Calculated properties

CoNiPt (Imm2)
functional: r2SCAN
CIELAB lightness: 85
color coordinate a*: 1
b* coordinate in CIELAB colour space: 1
C*: 1

Ba2Au2BiSb (P-6m2)
functional: r²SCAN+rVV10
DOS at the Fermi level: 0.037 per eV per atom

Ti3PtC2 (P63/mmc)
functional: r2SCAN
PDOS(EF) of titanium 3d orbitals per eV per atom of Ti: 0.74
PDOS(EF) of platinum 5d orbitals per eV per atom of Pt: 0.32
PDOS(EF) of carbon 2p orbitals per eV per atom of C: 0.099

RaHgBr4 (I41/amd)
functional: r²SCAN+rVV10
in-plane (ab) hole effective mass: 3.6 m0
mh* along c: 3.8 m0

La3AgSiS7 (P63)
functional: r2SCAN
Vzz at the Ag nucleus: 16.2 ×10²¹ V/m²
silver electric field gradient (EFG) asymmetry parameter: 0.00
Vzz at the La nucleus: -7.59 ×10²¹ V/m²
lanthanum electric field gradient (EFG) asymmetry parameter: 0.94
magnitude of the La quadrupole coupling constant: 37.8 MHz
frequency of the uppermost La NQR line: 7.32 MHz

Zr3Cu3O (Fd-3m)
functional: r2SCAN
C11: 245 GPa
C12: 110 GPa
C44: 68.4 GPa

Cs2MnBr4 (Pnma)
functional: r²SCAN+U+rVV10
average QTAIM atomic volume of Cs: 39.9 Å^3
average QTAIM atomic volume of Mn: 14.8 Å^3
average QTAIM atomic volume of Br: 42.9 Å^3

Sc3TeS (P21/m)
functional: r2SCAN
spectral extent of optical hyperbolicity: 0.00 eV
average interband ε₂ between 800 and 2500 nm: 26

Rb3LaCe2Te6 (C2/m)
functional: r²SCAN+rVV10 shifted to the HSE06 gap
refractive index in the long-wavelength limit: 2.23
ion-clamped dielectric constant: 4.95
RI at 589 nm: 2.34
optical anisotropy Δn in the long-wavelength limit: 0.117
birefringence at a wavelength of 589 nm: 0.152
photon energy at which the direct absorption coefficient reaches 1 μm⁻¹: 3.59 eV

Ca5Si4 (C2/m)
functional: r2SCAN
theoretical E_gap: 0.00 eV

Rb4In2S5 (P-1)
functional: r²SCAN+rVV10
average QTAIM atomic volume of Rb: 29.1 Å^3
average QTAIM atomic volume of In: 19.0 Å^3
average QTAIM atomic volume of S: 37.5 Å^3

Y2RhBi (P21/m)
functional: r²SCAN+rVV10
average QTAIM atomic volume of Y: 16.7 Å^3
average QTAIM atomic volume of Rh: 30.0 Å^3
average QTAIM atomic volume of Bi: 37.3 Å^3

Li5SbS4 (Immm)
functional: r2SCAN
per-atom electron population of the occupied Sb(5s) states: 1.9
Sb 5s-band center vs. VBM (occupied states): -8.03 eV
per-atom electron population of the occupied Sb(5p) states: 2.3
per-atom electron population of the occupied S(3p) states: 5.1
S 3p-band center vs. VBM (occupied states): -2.75 eV

PmTb2HoN4 (P2/m)
functional: r2SCAN
density of states effective mass for electrons: 0.46 m0
conduction band effective density of states Nc at 300 K: 7.8e+18 cm⁻³
energy separation to the next conduction band: 0.01 eV
hole effective mass mp*: 0.48 m0
m*_DOS,h: 0.96 m0
hole effective density of states (Nv) at 300 K: 2.3e+19 cm⁻³

PrRh3C (Pm-3m)
functional: r2SCAN
imaginary part of the interband dielectric function at 3 eV: 17
imaginary part of the interband dielectric function at 5 eV: 11

BaAu4SnSb2 (P4/mmm)
functional: HSE06
theoretical band-gap energy (incl. SOC): 0.00 eV

Y8GeP3Te4 (R-3m)
functional: r²SCAN+rVV10
λ_dip (reflectance): 520 nm
dip reflectivity R_dip: 27 %

NaZn4Sb3 (P63/mmc)
functional: r2SCAN
formation energy: -0.19 eV atom⁻¹

Ni2CuZn (P4/mmm)
functional: r2SCAN
formation energy: -0.10 eV atom⁻¹

Sc2Os5B4 (Pbam)
functional: r2SCAN
450 nm reflectance: 50 %
550 nm reflectance: 50 %
633 nm reflectance: 49 %
650 nm reflectance: 49 %

K3ZnCl5 (I4/mcm)
functional: r²SCAN+rVV10
per-atom electron population of the occupied K(3p) states: 6.0
K 3p-band center vs. VBM (occupied states): -11.68 eV
per-atom electron population of the occupied Zn(3d) states: 10
Zn 3d-band center vs. VBM (occupied states): -5.39 eV
per-atom electron population of the occupied Cl(3p) states: 5.7
Cl 3p-band center vs. VBM (occupied states): -1.50 eV

C6H11BrN2O (P-1)
functional: r²SCAN+rVV10
density of states effective mass for electrons: 11 m0
conduction band effective density of states Nc at 300 K: 8.8e+20 cm⁻³
energy separation to the next conduction band: 0.07 eV
hole effective mass mp*: 4.5 m0
m*_DOS,h: 5.1 m0
hole effective density of states (Nv) at 300 K: 2.8e+20 cm⁻³

La2AcGaN4 (Cmcm)
functional: r²SCAN + SOC
magnitude of the valence-band spin splitting: 0.00 meV
spin-splitting coefficient αVB: 0.00 eV Å
spin-orbit-induced spin splitting in the conduction band: 0.00 meV
conduction-band spin-splitting coefficient α: 0.00 eV Å

K2NaMnO4 (Fddd)
functional: r²SCAN+U
bandgap pressure coefficient αP: 3.9 meV/GPa
theoretical volume deformation potential of the band gap aV: -0.17 eV
theoretical direct-gap volume deformation potential aV: -0.17 eV
volume dependence of the magnetic moment, ∂ln m/∂ln V: 0.09
B: 43.4 GPa